Computed values

## CuGe13Si17P (Pm)
r2SCAN results
(ρλ)_max (worst transport axis): 583 ×10⁻¹⁶ Ω m²